Computed values

1. low-density a-InGaZnO₄ model with ρ = 5.53 g·cm⁻³, Zn atom (bonded to 4 O at 1.91 to 2.09 Å), sample 2, generated by quenching, no defect introduced: HSE06 on r2SCAN geometries (remark: such values missed their lab check; a learned potential made the glass) ⁶⁷Zn quadrupole coupling C_Q (eQV_zz/h) 24.4 MHz